Calculated properties

pyrite-type PbO₂, Bi incorporated on the Pb sublattice (Bi_Pb), 1 in 16; HSE06 (remark: doubtful: it includes the strain energy of another functional's geometry); energy of substitution -0.9 eV
Au₃RbSi in R3m, No. 160; r²SCAN; Voigt–Reuss–Hill shear modulus 21.20 GPa; polycrystalline Young's modulus (Hill) 57.44 GPa; C11 123.2 GPa; C12 63.77 GPa; C13 46.50 GPa
Co₂MnTa in Fm-3m, No. 225, (110) surface plane, 4.2 Å film; GGA-PBEsol; E_surf 2.5 J/m²
Zn₄Mg₃S₅Se₂ in R3m, No. 160, neutral Cu interstitial (Cuᵢ), 42-atom cell; r²SCAN; maximum change in position of a host atom 0.326 Å
Mo₂W₃Nb in Imma, No. 74, (001) surface plane, 9.0 Å film; HSE06 (remark: doubtful: it includes the strain energy of another functional's geometry); E_surf 3.4 J/m²
ZnRhMg, thin film exposing the (001) face, about 14 Å thick (on the ordered crystal's own axes); mBEEF; N(E) within ~0.2 eV of E_F 0.442 states/eV per atom
CaPtAl2 in R3m, (11-20) surface, 6.5 Å film; r2SCAN+SOC; E_vac − E_F 3.6 eV
KICl₂ in R-3m, No. 166, Br incorporated on the I sublattice (Br_I), 1 in 7; r²SCAN; a-axis length 4.986 Å; c-axis lattice parameter 23.14 Å; average distance from the dopant site to its 2 nearest neighbors 2.413 Å; volumetric strain based on volume per atom -0.712 %
Ta4Al3 in P6/mmm, V substituting for Ta (8-fold site), 1 in 16; r²SCAN; a-axis length 5.108 Å; c-axis lattice parameter 5.073 Å; average distance from the dopant site to its 8 nearest neighbors 2.743 Å; volumetric strain based on volume per atom -1.045 %
Cu₉LaSr₂ in C2/m, No. 12, neutral vacancy on the Cu sublattice (V_Cu) (site 1 of 3), 36-atom cell; r²SCAN; average displacement of first-nearest-neighbor atoms away from the defect site 0.099 Å; maximum change in position of a host atom 0.114 Å
Ti₄SbN₂S in P-6m2, No. 187, neutral C interstitial (Cᵢ), 32-atom cell, from the pure elements; vdW-DF3-opt1 (remark: doubtful: it includes the strain energy of another functional's geometry); defect formation enthalpy ΔH_f 3.4 eV
LaK₂O₆I in Fm-3m, No. 225, neutral vacancy on the I sublattice (V_I), 40-atom cell, from the pure elements; N12; defect formation enthalpy ΔH_f 12.3 eV